| Crystal | Symmetry | Case | Method | Remark | Result |
|---|---|---|---|---|---|
| Ta(111) | Im-3m | 16.3 Å thick | DFT (PBE) | - | mean nearest-neighbour distance 2.782 Å; slab thickness between the outermost nuclei 14.71 Å; shortest interatomic distance 2.628 Å |
| SrCd2Sb2 | P-3m1 | (11-20) surface, 4.7 Å film | DFT (PBEsol) | - | mean nearest-neighbour distance 2.913 Å; slab thickness between the outermost nuclei 2.868 Å; shortest interatomic distance 2.819 Å |
| MnAu4 | I4/m | (110) surface, 4.5 Å film | DFT (PBEsol) | - | mean nearest-neighbour distance 2.686 Å; slab thickness between the outermost nuclei 3.223 Å; shortest interatomic distance 2.656 Å |
| PtNi2(100) | Immm | 4.0 Å thick | DFT (PBE) | - | mean nearest-neighbour distance 2.450 Å; slab thickness between the outermost nuclei 2.634 Å; shortest interatomic distance 2.346 Å |
| MoReS4 | C2/m | 2D form, 1-layer slab | PBE+D3(BJ) | - | mean nearest-neighbour distance 2.391 Å; distance between the outermost atomic planes 3.306 Å; length of lattice vector a 3.100 Å; lattice constant b 5.489 Å |
| Mg5S3Te2(100) | I-4m2 | 4.3 Å thick | DFT (PBE) | - | mean nearest-neighbour distance 2.490 Å; slab thickness between the outermost nuclei 4.284 Å; shortest interatomic distance 2.387 Å |
| RhSn(001) | P213 | 7.6 Å thick | DFT-LDA | - | mean nearest-neighbour distance 2.611 Å; slab thickness between the outermost nuclei 6.029 Å; shortest interatomic distance 2.580 Å |
| WZ InP(10-10) | - | 14.3 Å thick | DFT-LDA | - | mean nearest-neighbour distance 2.489 Å; slab thickness between the outermost nuclei 12.37 Å; shortest interatomic distance 2.422 Å |
| Cu | Fm-3m | (110) surface, 19.3 Å film | DFT (PBE) | - | mean nearest-neighbour distance 2.538 Å; slab thickness between the outermost nuclei 17.80 Å; shortest interatomic distance 2.494 Å |
| ZrSn2Se6 | C2/m | 2D form, 2-layer slab | PBE+D3(BJ) | - | mean nearest-neighbour distance 2.704 Å; distance between the outermost atomic planes 9.321 Å; average layer-to-layer distance 6.083 Å |
| rutile VO2(100) | P42/mnm | 9.2 Å thick | DFT (PBE) | - | mean nearest-neighbour distance 1.840 Å; slab thickness between the outermost nuclei 8.836 Å; shortest interatomic distance 1.754 Å |
| MnCoB4(110) | Pmm2 | 7.1 Å thick | DFT (PBEsol) | doubtful | mean nearest-neighbour distance 1.812 Å; slab thickness between the outermost nuclei 5.366 Å; shortest interatomic distance 1.682 Å |
| Sr2ZrTiO6(100) | I4/m | 5.6 Å thick | r2SCAN meta-GGA | - | mean nearest-neighbour distance 2.011 Å; slab thickness between the outermost nuclei 4.800 Å; shortest interatomic distance 1.765 Å |
| GeSnC2 | R3m | (11-20) surface, 6.8 Å film | DFT (PBE) | - | mean nearest-neighbour distance 1.771 Å; slab thickness between the outermost nuclei 5.849 Å; shortest interatomic distance 1.313 Å |
| SrZn2Sb2 | P-3m1 | (11-20) surface, 6.7 Å film | DFT (PBEsol) | - | mean nearest-neighbour distance 2.765 Å; slab thickness between the outermost nuclei 4.841 Å; shortest interatomic distance 2.624 Å |
| Ti3GaAl2 | - | film with its surfaces parallel to the (001) planes, thickness ≈ 14 Å, indexed as {101} in the underlying tetragonal cell, Sn substituted for the outermost Al | DFT (PBE) | - | mean nearest-neighbour distance 2.771 Å; distance between the outermost atomic planes 12.61 Å; minimum distance d_min from a substitution site to any atom in the rest of the slab 2.896 Å |
| CdHgZn2S4 | Cm | (010) surface, 3.9 Å film | DFT (PBEsol) | - | mean nearest-neighbour distance 2.296 Å; slab thickness between the outermost nuclei 2.617 Å; shortest interatomic distance 2.238 Å |
| Ga3P2As(100) | I-4m2 | 5.8 Å thick | DFT (PBEsol) | - | mean nearest-neighbour distance 2.362 Å; slab thickness between the outermost nuclei 4.487 Å; shortest interatomic distance 2.333 Å |
| Hg2ZnTe3 | Imm2 | (010) surface, 20.6 Å film | r2SCAN meta-GGA | - | mean nearest-neighbour distance 2.707 Å; slab thickness between the outermost nuclei 18.33 Å; shortest interatomic distance 2.623 Å |
| GaAlN2 | - | (11-20) film, about 8 Å thick, with Y for the outermost Al | DFT (PBEsol) | - | mean nearest-neighbour distance 1.919 Å; distance between the outermost atomic planes 7.038 Å; minimum distance d_min from a substitution site to any atom in the rest of the slab 2.189 Å |
| ZrSeTe | R3m | sheet, 2 layers | PBE+D3(BJ) | - | mean nearest-neighbour distance 2.769 Å; distance between the outermost atomic planes 10.24 Å; average layer-to-layer distance 6.687 Å |
| BN | P-6m2 | 2D form, 3-layer slab | rev-vdW-DF2 | - | mean nearest-neighbour distance 1.451 Å; distance between the outermost atomic planes 6.543 Å; average layer-to-layer distance 3.271 Å |
| MgZnO2(11-20) | P3m1 | 4.9 Å thick | DFT (PBEsol) | - | mean nearest-neighbour distance 1.906 Å; slab thickness between the outermost nuclei 3.294 Å; shortest interatomic distance 1.866 Å |
| ThNiIn(10-10) | P-62m | 6.3 Å thick | r2SCAN meta-GGA | - | mean nearest-neighbour distance 2.755 Å; slab thickness between the outermost nuclei 4.951 Å; shortest interatomic distance 2.624 Å |